Computed values

We ran DFT-r2SCAN on SrNi₅Si₃ [No. 63] and found that its bulk resistivity times mean free path along the axis where the product is largest is 24.4 ×10⁻¹⁶ Ω m². When HfMo₂ [No. 194] is calculated with DFT-r2SCAN, the bulk resistivity times mean free path along the axis where the product is largest is 17.2 ×10⁻¹⁶ Ω m².